DFT results

| Compound | Space group | System | Theory | Remark | Result |
|---|---|---|---|---|---|
| CoNi2Cu | R3m | +2.4% uniaxial strain along [11-20], other dimensions held | DFT-PBEsol | - | D(E) averaged from about 0.2 eV below to about 0.2 eV above EF 1.127 states/eV per atom; mean magnitude of the group velocity on the Fermi surface 2.755 10⁵ m/s; spin polarization P close to the Fermi level -67.61 %; maximum local spin moment 1.666 μB |
| PdAuAgBi | R3̄m, no. 166 | - | DFT (LDA) | - | D(E) averaged from about 0.2 eV below to about 0.2 eV above EF 0.311 states/eV per atom |
| ZrTiC | R3m, no. 160 | - | DFT (LDA) | - | D(E) averaged from about 0.2 eV below to about 0.2 eV above EF 0.563 states/eV per atom; mean magnitude of the group velocity on the Fermi surface 3.156 10⁵ m/s |
| TaTiGe₂Si₂ | F222, no. 22 | fixed ZrTiGe₂Si₂ cell | LAK | - | D(E) averaged from about 0.2 eV below to about 0.2 eV above EF 0.314 states/eV per atom |
| MoGeSi | I4mm, no. 107 | - | LDA (VWN) | doubtful | D(E) averaged from about 0.2 eV below to about 0.2 eV above EF 0.135 states/eV per atom |
| WCo₇ | Pmm2, no. 25 | - | DFT-PBE | - | D(E) averaged from about 0.2 eV below to about 0.2 eV above EF 1.055 states/eV per atom; spin polarization P close to the Fermi level -35.41 %; maximum local spin moment 1.646 μB |
| GeSn₂C₃ | P3m1, no. 156 | at a pressure of 6 GPa | DFT (LDA) | - | D(E) averaged from about 0.2 eV below to about 0.2 eV above EF 0.250 states/eV per atom |
| KTiPCl | R3m, no. 160 | - | DFT (LDA) | doubtful | D(E) averaged from about 0.2 eV below to about 0.2 eV above EF 0.596 states/eV per atom; spin polarization P close to the Fermi level 58.06 % |
| Sc₃V₃Tl₂C₂ | P4̄m2, no. 115 | biaxial ε∥ = +0.5%, (110) plane | DFT-PBE | - | D(E) averaged from about 0.2 eV below to about 0.2 eV above EF 0.558 states/eV per atom; spin polarization P close to the Fermi level -3.59 %; maximum local spin moment 1.084 μB; energy relative to the unstrained structure 0.548 meV atom⁻¹; average in-plane stress (tensile positive) 1.220 GPa |
| Ru₃NiSi₄ | R3, no. 146 | fixed Co₃NiSi₄ cell | DFT-PBE | - | D(E) averaged from about 0.2 eV below to about 0.2 eV above EF 0.609 states/eV per atom |
| ZnPbS₂ | P4mm, no. 99 | - | rev-vdW-DF2 | doubtful | D(E) averaged from about 0.2 eV below to about 0.2 eV above EF 0.147 states/eV per atom |
| WRuIr₂ | Pmm2, no. 25 | under uniaxial strain of +2% in the [001] direction | DFT-PBE | - | D(E) averaged from about 0.2 eV below to about 0.2 eV above EF 0.593 states/eV per atom; mean magnitude of the group velocity on the Fermi surface 4.934 10⁵ m/s; energy relative to the unstrained structure 8.701 meV atom⁻¹; uniaxial stress (tension positive) 9.465 GPa |
| CrSnF₆ | R3̄, no. 148 | fixed CuSnF₆ cell | DFT (LDA) | - | D(E) averaged from about 0.2 eV below to about 0.2 eV above EF 0.485 states/eV per atom; spin polarization P close to the Fermi level 11.13 %; maximum local spin moment 2.808 μB |
| fcc Cu | - | - | DFT-r2SCAN | - | D(E) averaged from about 0.2 eV below to about 0.2 eV above EF 0.277 states/eV per atom; mean magnitude of the group velocity on the Fermi surface 11.77 10⁵ m/s |
| Ag2Sn3 | P-3m1 | -3% uniaxial strain along [11-20] | vdW-DF | - | D(E) averaged from about 0.2 eV below to about 0.2 eV above EF 0.439 states/eV per atom |
| Ti₂NbC₂N | I4mm, no. 107 | fixed Ti₂VC₂N cell | SCAN | - | D(E) averaged from about 0.2 eV below to about 0.2 eV above EF 0.298 states/eV per atom |
| CoPt₃Al₆ | P3m1, no. 156 | biaxial ε∥ = +1.6%, (0001) plane | DFT-PBEsol | - | D(E) averaged from about 0.2 eV below to about 0.2 eV above EF 0.337 states/eV per atom; energy relative to the unstrained structure 7.043 meV atom⁻¹; average in-plane stress (tensile positive) 4.447 GPa |
| TaPt₂Te₆ | C2/m, no. 12 | at a pressure of 3 GPa | r2SCAN+D3(BJ) | - | D(E) averaged from about 0.2 eV below to about 0.2 eV above EF 0.442 states/eV per atom |
| Nb₂CSi | Pmmn, no. 59 | - | DFT-r2SCAN | - | D(E) averaged from about 0.2 eV below to about 0.2 eV above EF 0.508 states/eV per atom |
| Zr₂Pd₃AlCl₂ | I4̄m2, no. 119 | at a pressure of 1 GPa | DFT (LDA) | - | D(E) averaged from about 0.2 eV below to about 0.2 eV above EF 0.554 states/eV per atom |
| BaHg | Pm3̄m, no. 221 | fixed SrHg cell | PBE+D3 | - | D(E) averaged from about 0.2 eV below to about 0.2 eV above EF 0.631 states/eV per atom; mean magnitude of the group velocity on the Fermi surface 7.433 10⁵ m/s |
| Bi₄P₃Cl₃ | Cm, no. 8 | - | DFT (LDA) | - | D(E) averaged from about 0.2 eV below to about 0.2 eV above EF 0.266 states/eV per atom |
| SnZnS₂ | P4/mmm, no. 123 | - | DFT-r2SCAN | - | D(E) averaged from about 0.2 eV below to about 0.2 eV above EF 0.200 states/eV per atom |
| ZrW₃TiC₅ | R3m, no. 160 | at a pressure of 12 GPa | optB88-vdW | - | D(E) averaged from about 0.2 eV below to about 0.2 eV above EF 0.430 states/eV per atom |